{"formula": "Er5O4(SeO3)2Cl3", "sg": "C2/m", "xc": "HSE06 hybrid DFT", "remark": "4f levels left out", "calculated E_gap [eV]": 5.4}
{"formula": "C10H10B2N4", "sg": "P2_1/m, no. 11", "xc": "HSE06 hybrid DFT", "calculated E_gap [eV]": 5.2}
{"formula": "Ba3S4Br2", "sg": "C2/c, no. 15", "xc": "HSE06 hybrid DFT", "calculated E_gap [eV]": 3.3}
{"formula": "Al (aluminium)", "sg": "Pm-3n, no. 223", "xc": "r2SCAN meta-GGA", "calculated E_gap [eV]": 0.0, "measured": "Al (phase not stated): band gap = 0 eV (a metal, no gap)"}
{"formula": "CrFe3", "sg": "Immm", "xc": "HSE06 hybrid DFT", "calculated E_gap [eV]": 0.0}
{"formula": "Nd2CeCs3S6", "sg": "C2/m, no. 12", "xc": "HSE06 hybrid DFT", "remark": "4f levels left out", "calculated E_gap [eV]": 2.8}
{"formula": "OsBaH9", "sg": "P6_3/mmc, no. 194", "xc": "HSE06 hybrid DFT", "calculated E_gap [eV]": 0.0}
{"formula": "C10H15N3O2", "sg": "P2/c, no. 13", "xc": "HSE06 hybrid DFT", "calculated E_gap [eV]": 2.3}